DFT results

A hydroxyl's O at an O vacancy holding two H (charge +2) in amorphous In-Ga oxide (In:Ga = 1:1) was studied in r2SCAN ΔSCF (remark: a learned potential made the glass; without the cell's charged background, about 0.2 eV higher per unit of positive charge; some sites aren't minima in HSE06), where its mean O 1s core-level binding-energy shift over 4 sites (relative to the O mean in the defect-free film) equals 1.54 eV, its O 1s BE shift vs. the defect-free film's O mean (lowest of 4 sites) equals 1.39 eV and its O 1s core-level shift (CLS) from the mean O 1s BE of the defect-free film, maximum across 4 sites equals 1.66 eV.